4H-SiC, nearest-neighbor H_i–B_C pair, 4H polytype, charge -1, spin 1/2, on the quasi-cubic site of C, about Cs symmetry, nucleus: H with 1 B at 1.31 Å and 2 Si at 1.68 to 1.70 Å, part of the defect and with the most spin | HSE06 (remark: this charge is never the stable one) | isotropic ¹H hyperfine coupling a: 164 MHz | axial ¹H hyperfine coupling b (A∥ = a + 2b): 6.87 MHz | net spin on the atom (in its Voronoi cell): 0.159 electrons | net s spin on the atom (in its PAW sphere): 0.041 electrons | net p spin on the atom (in its PAW sphere): 0.004 electrons